In3GaN4 (P3m1), neutral Ga interstitial, 32-atom cell by PBE -> largest atomic shift in the host crystal 0.191 Å